First-principles data

- RbSb<sub>2</sub> (C2/m): GGA-PBEsol volume 40 Å³/atom